Within r2SCAN, tetragonal Ba2Zn4Ga3Al (space group P-4m2, no. 115) is found to have a partial DOS of Ba 5d states at E_F per eV and Ba atom of 0.61, a partial DOS of Zn 3d states at E_F per eV and Zn atom of 0.014, a partial DOS of Ga 4s states at E_F per eV and Ga atom of 0.041, a partial DOS of Ga 4p states at E_F per eV and Ga atom of 0.59 and a partial DOS of Al 3p states at E_F per eV and Al atom of 0.45.